formula & space group & functional & result \\
\hline
V2AlN & P63/mmc & r2SCAN+rVV10 & largest atomic moment 0.69 μB; magnetisation 0.00 T; size of the spin polarisation at Fermi level 0.00 %; lead of parallel spins over the best other order -11 meV per magnetic atom \\
TcCoBi$_2$O$_6$ & #15 & r2SCAN+U & largest atomic moment 2.60 μB; magnetisation 0.00 T; lead of parallel spins over the best other order -31 meV per magnetic atom \\
TiGdNaO$_4$ & #57 & r2SCAN+U+rVV10 & largest atomic moment 6.83 μB; magnetisation 0.00 T; lead of parallel spins over the best other order -3 meV per magnetic atom \\
IrIn$_7$Hg$_{16}$Ag$_8$Se$_{32}$ & #1 & r2SCAN+rVV10 & largest atomic moment 0.73 μB; magnetisation 0.00 T; size of the spin polarisation at Fermi level 0.00 %; lead of parallel spins over the best other order -9 meV per magnetic atom \\